Simulation summary

Crystal & Symmetry & System & Functional & Remark & Result \\
\hline
a-SiO$_{2}$ with a surface OH coverage of 4.1 per nm² & - & inhibitor layer of butylamine (bound by BuNH2 + OH* → C4H10N* + H2O), 1.45 nm² periodic slab model & r²SCAN+rVV10 & this method missed its lab check on layers' densities and losses; one patch of a glass that a learned potential made; the slab has a lower form; this layer may not form & reaction energy per newly adsorbed molecule as the surface density rises from 0 to 0.7 molecules/nm² 0.05 eV; reaction energy per newly adsorbed molecule as the surface density rises from 0.7 to 1.4 molecules/nm² 0.21 eV; reaction energy per newly adsorbed molecule as the surface density rises from 1.4 to 2.1 molecules/nm² 0.20 eV; reaction energy per newly adsorbed molecule as the surface density rises from 2.1 to 2.8 molecules/nm² 0.22 eV \\
gas-phase dissociative ionization e⁻ + ZnH(hmds) → Zn(hmds)⁺ + H + 2 e⁻ & - & hmds: bis(trimethylsilyl)amido & ωB97M-V//ωB97X-D3(BJ) & not checked against measurements & thermochemical threshold at 0 K 10.82 eV \\
reaction I2* → 2 I* on Al-terminated θ-CuAl2(001) & - & - & harmonic transition-state theory on rev-vdW-DF2 & this method missed its lab check on barriers; the path may rise further; only an estimate, as no saddle converged; a reactant or product has no intact minimum & common logarithm of the rate constant of the back reaction in s⁻¹ per site, at 300 °C and unit coverages -3.4 \\
LiAl & Fd-3m & - & RPBE & not checked against measurements & E$_{f}$(Schottky) per formula unit, defects at infinite separation 0.28 eV; exchange antisite (A$_{B}$ + B$_{A}$) formation energy, defects far apart 0.74 eV; Li Frenkel pair formation energy for well-separated defects 1.83 eV; Al Frenkel pair formation energy for well-separated defects 2.98 eV \\
amorphous SiBCN with 8% H (modelled as Si28B24N54C8H10) & - & one NH3 molecule, at one cell's bottleneck, in a ring of 6 Si, 3 B, 2 C and 7 N atoms, centred 1.44 Å from the nearest atom of the undisturbed glass, closest contact N to H 1.99 Å, at the transition state & r²SCAN+rVV10 & the glass is a bond-switching model; for the intact gas, which may also react with the glass & total Bader charge of the molecule 0.01 e; largest bond distance within the molecule 1.023 angstrom; maximum atomic displacement of the glass 0.75 angstrom; glass strain energy 0.53 eV \\
gas-phase reaction ZnH(NEtMe) → ZnH(NHMe) + C2H4 & - & - & CCSD(T)//PBE0-D3(BJ) & not checked against measurements & H$_{TS}$ − H$_{reactants}$ at 298 K, single step 267.9 kJ/mol \\
Al & Fm-3m & constant hydrostatic P = −2 GPa, (111)[11-2] shear, other σ$_{ij}$ relaxed, stress and strain referenced to the state under P alone & r²SCAN & past the first instability in r2SCAN & minimum Al–Al distance at maximum stress among atoms that are neighbors in the unstrained crystal 2.8 angstrom; largest separation of initially neighboring aluminum atoms at the highest stress reached 3.17 angstrom \\
clean α-Al$_{2}$O$_{3}$(0001) & - & ligand transfer O* + BBr3 → O-BBr2* + Br*, which hands Br to a top Al atom (originally bonded to 3 O), in-plane supercell area: 1.37 nm2 & ωB97M-V//r²SCAN+rVV10 & not checked against measurements & ΔE‡ relative to the adsorbed state 0.09 eV; transition state energy with respect to the separated reactants -0.72 eV; transition-state energy relative to the final state, E$_{TS}$ − E$_{FS}$ 2.61 eV; overall energy barrier (largest energy rise from any state to any later state) 0.09 eV \\
the reaction O2* → 2 O* on Ir(111) precovered with 5.8 O per nm² & - & 1.03 nm² cell & rev-vdW-DF2 & this method missed its lab check on clean surfaces' barriers & forward activation barrier from the adsorbed reactant 0.20 eV; reverse activation barrier from the separately adsorbed products 1.99 eV; transition-state destabilisation relative to the clean surface, both energies referenced to the gas (positive = less stable) 0.31 eV \\
transition state for diffusion of N into the Si-terminated hexagonal MoSi2(10-11) surface & - & N at 1.4 at./nm², between its strongest binding sites on the surface and within 2.15 Å below it & rev-vdW-DF2 & - & Δz of N from the topmost clean-surface atoms (positive outward) -0.67 angstrom; minimum N–Si interatomic distance 1.77 angstrom; minimum N–Mo interatomic distance 2.13 angstrom; N Bader charge -1.75 e \\
reduced-density amorphous InGaZnO$_{4}$ (ρ = 5.53 g cm⁻³) & - & In atom (bonded to 6 O; 2.72 Å from the defect) at an O vacancy holding two H (charge +2; as one H on metal and a hydroxyl; the missing O was bonded to 1 In and 2 Ga; nearest metals Ga at 1.7 Å, In at 2.2 Å, Ga at 2.5 Å, Zn at 3.0 Å and Ga at 3.5 Å) & HSE06 on r²SCAN geometries & such values missed their lab check, which had only other elements; a learned potential made the glass & ¹¹⁵In C_Q 193 MHz \\
clean (0001) surface of ruthenium & - & HfCl4 adsorbed on a full inhibitor layer of benzenethiol (bound by PhSH → C6H5* + S* + ½ H2; 1.9 per nm²), less one molecule per cell,, A = 1.57 nm², P = 10 Pa & transition-state theory on optB88-vdW//r²SCAN+rVV10 & not checked against measurements; with estimated vibrations & log10 θ$_{eq}$ of the intact molecule at 250 °C, neglecting reactions 0.0 \\